With r2SCAN+rVV10, we obtain for Na₃SnSb₃ (space group No. 8) a B0 of 24 GPa.
Calculations on InNb3O9 (space group P21/c) with DFT-r2SCAN yield a net magnetic moment μ of 0.0 Bohr magnetons per atom.
Calculations on BaZn₅ (space group No. 63) with r2SCAN+rVV10 yield a modulus of elasticity in shear of 36 GPa and a Young's modulus of 90 GPa.
With revTPSS, we obtain for Mn₃GaN (space group No. 166) a net magnetic moment μ of 0.0 Bohr magnetons per atom.
Calculations on InAl₄Sb₅ (space group No. 44) with DFT-r2SCAN yield a net magnetic moment μ of 0.0 Bohr magnetons per atom.
Calculations on a (101̄0)-oriented Nb₂MnFe₃ surface (space group No. 194) with DFT-r2SCAN yield a surface energy σ of 2.7 J/m^2.
With DFT-r2SCAN, we obtain for the (111) surface of LuCuO3 (space group Pnma) (remark: may be polar) a surface energy σ of 1.5 J/m^2.
With DFT-r2SCAN, we obtain for In₃TeS₃ (space group No. 217) a B0 of 53 GPa.
Calculations on ScNb3C4 (space group Cmmm) with DFT-r2SCAN yield an atomic volume of 11 Å^3/atom.
Calculations on Bi₄SnTe₇ (space group No. 164) with DFT-HSE06 yield a calculated band gap of 0.8 eV.
Calculations on TiGe₄O₁₀ (space group No. 2) with DFT-r2SCAN yield a modulus of elasticity in shear of 141 GPa and a Young's modulus of 355 GPa.
Calculations on Cu₂GaAlO₄ (space group No. 10) with DFT-r2SCAN yield a net magnetic moment μ of 0.0 Bohr magnetons per atom.
With r2SCAN+rVV10, we obtain for PtTe5 (space group P2/m) an atomic volume of 29 Å^3/atom.
Calculations on Ga₂SnTe (space group No. 122) with DFT-r2SCAN yield an atomic volume of 30 Å^3/atom.
Calculations on a (101)-oriented In₂GeTe surface (space group No. 122) with r2SCAN+rVV10 (remark: may be polar) yield a surface energy σ of 0.7 J/m^2.
Calculations on B2 LuZn (space group Pm-3m) with DFT-r2SCAN yield a ΔHf of -0.4 eV per atom.
With DFT-PBEsol, we obtain for Ba₁₅Hf₁₆GeO₄₈ (space group No. 160) a calculated band gap of 3.5 eV.
Calculations on the (211) surface of Ca4Al6O13 (space group I-43m) with DFT-r2SCAN yield a surface energy σ of 1.5 J/m^2.
Calculations on Y₃O₄Br (space group No. 63) with DFT-r2SCAN yield a ρ_calc of 4.93 g/cm3, an energy relative to competing phases of 0 meV per atom and a cohesive energy per atom of 6.76 eV per atom.
With DFT-r2SCAN, we obtain for YNiPb (space group Pnma) a calculated band gap of 0.0 eV.
Calculations on Nb₂Te₂Se (space group No. 12) with r2SCAN+rVV10 yield a B0 of 68 GPa.
With DFT-r2SCAN, we obtain for Ti₂MoC₂ (space group No. 12) a modulus of elasticity in shear of 99 GPa and a Young's modulus of 254 GPa.
With r2SCANh, we obtain for PtBe7Sn8As16 (space group I-4) a calculated band gap of 0.0 eV.
With DFT-r2SCAN, we obtain for a (213)-oriented TaIr₂Zn surface (space group No. 139) a WF of 4.7 eV.
Calculations on YTa₇O₁₉ (space group No. 188) with G0W0 with the Bethe-Salpeter equation (from r2SCAN) yield a calculated optical energy gap from BSE on top of G0W0 of 4.45 eV, a lowest direct exciton energy (G0W0+BSE) of 4.45 eV and a calculated exciton binding energy Eb accounted for in the optical band gap of 0.63 eV.
Calculations on HoCu₂Si₂ (space group No. 139) with DFT-r2SCAN yield a B0 of 128 GPa.
With DFT-r2SCAN, we obtain for NaBa₂O (space group No. 67) a crystal elongation from the Wulff construction of 1.47, a flatness of the equilibrium crystal shape of 1.009, an area-averaged γ of the equilibrium crystal shape (ECS) of 0.27 J/m^2, an E_f of a 5 nm nanoparticle of -1.329 eV per atom and a Wulff crystal sphericity of 0.92.
With DFT-r2SCAN, we obtain for Hf₃MnN (space group No. 63) a net magnetic moment μ of 0.0 Bohr magnetons per atom.
With DFT-r2SCAN, we obtain for Pt3Te2 (space group R32) a calculated band gap of 0.0 eV.
With G₀W₀@r2SCAN (with r2SCAN's spin-orbit coupling added), we obtain for Mg₂GeSiN₄ (space group No. 7) a calculated G0W0+SOC direct band gap of 5.71 eV and a calculated G0W0+SOC direct–fundamental gap difference of 0.21 eV.
Calculations on PrIr₂Sb₂ (space group No. 129) with DFT-r2SCAN yield a ΔHf of -0.7 eV per atom.
With DFT-r2SCAN, we obtain for BiScSe₃ (space group No. 11) a ΔHf of -1.2 eV per atom.